DFT results

HSE06 gives Ge on Si's site next to interstitial Cl in diamond cubic Si (Fd-3m) (net spin 0 μB at charge +1 and 1 μB at charge 0) (remark: the pair isn't bound at some charges; depends on the cell's size; such values missed their lab check) a free-to-bound emission linewidth at 0 K (hole capture in charge state 0) of 0.15 eV.